Simulation summary

compound  case  functional  remark  surface energy σ (mean of both faces) [J/m²]  energy with respect to the bulk monoclinic (P21/c) phase [meV per cation]  parent bulk phase energy with the monoclinic (P21/c) bulk set to zero [meV per cation]  abs. face-to-face vacuum-level offset [eV]
free-standing (010) slab of nonpolar orthorhombic (Pbcn) HfO$_{2}$ with 8 cation layers  indices defined for lattice constants 4.9, 5.7, 5.2 Å, nothing adsorbed  r²SCAN+rVV10  not checked against measurements  1.74  467.2  120.4  0.00